HSE06 on r2SCAN geometries gives an In atom (with a share of the trapped electrons; neighbours O at 2.11, 2.26, 2.26 and 2.30 Å; nearest metal Zn at 2.55 Å; 1.87 Å from the defect) at an O vacancy holding one H (charge -1; as H on metal; the missing O was bonded to 3 In and 1 Zn; nearest metals Zn at 1.6 Å, In at 1.9 Å, In at 2.4 Å, In at 2.4 Å and Ga at 3.5 Å) in amorphous InGaZnO4 (remark: such values missed their lab check, which had only other elements; a learned potential made the glass; metals trap two of the electrons, and in HSE06 such forms are almost never as stable as charge +1) a ¹¹⁵In nuclear quadrupole coupling constant (C_Q) of -369 MHz and an EFG asymmetry parameter η of 0.22.